Computed values

Crystal; Case; Theory; Remark; Result
aqueous cleavage of the Si-O bond of SiF-O at a corner of the prism Si6O9, on the edge between its two triangles, whose other corners bear H (a cluster model of SiO2) by water (helped by H3PO4); 3 further explicit waters, etchant at 1 mol/L, associative path; ωB97M-V/C-PCM//B3LYP-D4; "this method missed its lab check; the change with temperature is unreliable"; "log10 of the reaction rate per bond in 1/s from the Eyring equation at 80 °C with 1 M etchant 0.6; log10 of the reaction rate per bond in 1/s from the Eyring equation at 160 °C with 1 M etchant 0.9"
aqueous-phase oxidation of the Si-Si bond of SiF₃-Si(GeH₃)₃ (SiGe cluster model) by PAA; 3 further explicit waters, etchant at 1 mol/L, multistep oxidation; PBE0-D3(BJ)/SMD//B3LYP-D4; "this method missed its lab check; the change with temperature is unreliable"; log10 of the reaction rate per bond in 1/s from the Eyring equation at 80 °C with 1 M etchant 5.0
Ti silicate Ti-O scission by OH⁻ (TiF₃-OSi(OH)₃ cluster, aqueous phase); 3 further explicit waters, etchant at 1 mol/L, hydrolysis; PBE0-D3(BJ)/SMD//B3LYP-D4; "this method missed its lab check; the change with temperature is unreliable; the metal has fewer neighbors than in many solids, so may react far more easily than its film; the metal may hold too few waters; ωB97M-V's barriers on metals are below measured ones; forms with a further bridge, which can be much lower, were left out"; log10 of the reaction rate per bond in 1/s from the Eyring equation at 80 °C with 1 M etchant 9.1
HF₂⁻-induced splitting of Ti(OH)₃-OTi(OH)₃ (TiO₂ model cluster) at its Ti–O bond under aqueous conditions; no further explicit waters, etchant at 1 mol/L, a path on which the metal first binds the new group; r²SCAN-D4/SMD//B3LYP-D4; "this method missed its lab check; the change with temperature is unreliable; the metal has fewer neighbors than in many solids, so may react far more easily than its film; the metal may hold too few waters; with so few waters the barrier may be far off; ωB97M-V's barriers on metals are below measured ones; forms with a further bridge, which can be much lower, were left out"; log10 of the reaction rate per bond in 1/s from the Eyring equation at 80 °C with 1 M etchant 5.4
Si-Si bond cleavage in Si(OH)₃-SiH₂F (a cluster model of silicon) by OH⁻ in aqueous solution; 3 further explicit waters, etchant at 1 mol/L, associative path; ωB97M-V/C-PCM//B3LYP-D4; "this method missed its lab check; the change with temperature is unreliable"; log10 of the reaction rate per bond in 1/s from the Eyring equation at 80 °C with 1 M etchant 5.7
the aqueous cleavage of the Si-C bond of Si(OH)3-C6H5 (a cluster model of a low-k film, as made or after a plasma) by F⁻; 3 further explicit waters, etchant at 1 mol/L, associative path; ωB97M-V/C-PCM//B3LYP-D4; "this method missed its lab check; the change with temperature is unreliable"; log10 of the reaction rate per bond in 1/s from the Eyring equation at 80 °C with 1 M etchant -7.8
Al–O cleavage of [Al(OH)₃-OSi(OH)₃]⁻(aq) by HF₂⁻(aq) (Al silicate cluster model); 3 further explicit waters, etchant at 1 mol/L, a path on which the metal first binds the new group; ωB97M-V/C-PCM//B3LYP-D4; "this method missed its lab check; the change with temperature is unreliable; continuum solvation is poor at so high a charge; the metal has fewer neighbors than in many solids, so may react far more easily than its film; the metal may hold too few waters; ωB97M-V's barriers on metals are below measured ones; forms with a further bridge, which can be much lower, were left out"; log10 of the reaction rate per bond in 1/s from the Eyring equation at 80 °C with 1 M etchant 6.4
Si(OH)₃-CF₃ cluster (modelling a low-k film, as deposited or after a plasma) undergoing Si-C bond cleavage by OH⁻ in water; 3 further explicit waters, etchant at 1 mol/L, associative path; ωB97M-V/C-PCM//B3LYP-D4; "this method missed its lab check; the change with temperature is unreliable"; log10 of the reaction rate per bond in 1/s from the Eyring equation at 80 °C with 1 M etchant 5.5
breaking of the Si–H bond in SiH(OH)₂-H by aqueous OH⁻; 3 further explicit waters, etchant at 1 mol/L, associative path; ωB97M-V/C-PCM//B3LYP-D4; "this method missed its lab check; the change with temperature is unreliable"; log10 of the reaction rate per bond in 1/s from the Eyring equation at 80 °C with 1 M etchant 6.4
aqueous cleavage of the Si-B bond of Si(OH)3-BH3⁻ (a cluster model of boron-doped silicon) by F⁻; 3 further explicit waters, etchant at 1 mol/L, dissociative path; PBE0-D3(BJ)/SMD//B3LYP-D4; "this method missed its lab check; the change with temperature is unreliable; continuum solvation is poor at so high a charge"; log10 of the reaction rate per bond in 1/s from the Eyring equation at 80 °C with 1 M etchant -10.0
the aqueous cleavage of the Sn-O bond of SnF3-OSn(OH)3 (a cluster model of SnO2) by H2O2 (keeping its O-O bond); 3 further explicit waters, etchant at 1 mol/L, a path on which the metal first binds the new group; LC-ωPBE-D3(BJ)/SMD//B3LYP-D4; "this method missed its lab check; the change with temperature is unreliable; the metal has fewer neighbors than in many solids, so may react far more easily than its film; the metal may hold too few waters; ωB97M-V's barriers on metals are below measured ones; forms with a further bridge, which can be much lower, were left out"; log10 of the reaction rate per bond in 1/s from the Eyring equation at 80 °C with 1 M etchant 3.7
the aqueous cleavage of the Si-N bond of Si(NH2)2(OH)-N(SiH3)2 (a cluster model of silicon nitride) by two HF; 3 further explicit waters, etchant at 1 mol/L, its parts already together, associative path; PBE0-D3(BJ)/SMD//B3LYP-D4; "this method missed its lab check; the change with temperature is unreliable; probably overstates the barrier, as another protonated group would leave first; ωB97M-V's Si-N barriers are far below those from measured etch rates"; log10 k (Eyring, per bond, k in s⁻¹, 80 °C, 1 M preassociated etchant) 2.3